Simulation summary

HSE06 on r2SCAN geometries run on a-InGaZnO4 obtained at a quenching rate of 270 K ps⁻¹, Ga atom (bonded to 4 O; 2.48 Å from the defect) at an O vacancy (charge +2; the missing O was bonded to 1 In, 1 Ga and 1 Zn; nearest metals Zn at 2.0 Å, In at 2.3 Å, Ga at 2.5 Å, Zn at 3.1 Å and In at 3.3 Å) (remark: such values missed their lab check; a learned potential made the glass) finished: ⁷¹Ga quadrupole coupling constant (C_Q) = -22.8 MHz
LAK on r2SCAN geometries run on a-InGaZnO (In:Ga:Zn = 2:1:1), Ga atom (neighbours O at 1.78, 1.84 and 1.89 Å; H at 1.71 Å; nearest metal Zn at 2.98 Å; 1.71 Å from the defect) at an O vacancy holding one H (charge -1; as H on metal; the missing O was bonded to 1 In and 2 Ga; nearest metals Ga at 1.9 Å, In at 2.0 Å, Ga at 2.7 Å, Zn at 3.1 Å and Zn at 3.3 Å) (remark: such values missed their lab check; a learned potential made the glass; it may ionize in a larger cell; metals trap two of the electrons, and in HSE06 such forms are almost never as stable as charge +1) finished: ⁷¹Ga quadrupole coupling constant (C_Q) = -23.4 MHz, electric field gradient asymmetry parameter = 0.55